1. trigonal B₂AsP (space group P3m1), superlattice period 4 + 4: GFN1-xTB (tight binding) V/N 12.5 Å^3/atom
2. half-Heusler ZrRuTe, uniaxial [111] strain of +1.6%: r2SCAN meta-GGA lowest optical phonon frequency at Γ (imaginary shown as negative) 173.8 cm⁻¹
3. monoclinic NaHTe (space group P2₁/m): PET-OMat-S (machine-learned potential) bulk elastic modulus 13 GPa
4. RuAgZn2 (space group P4/mmm): r2SCAN meta-GGA V/N 14.2 Å^3/atom